TiN [Fm-3m], cleavage through a sheet of S on N sites in the (100) plane, 2.79 S per nm² or 1 per 4 primitive cells of the plane, neutral cell, cut between atomic planes 2.12 Å apart, with Ti and N outermost on both sides; DFT-r2SCAN (remark: not checked against measurements); change in the rigid work of separation per S atom (from the pure crystal's): -1.28 eV; peak traction (in rigid separation): 27.2 GPa; relative change in the peak traction (from the pure crystal's): -15.0 %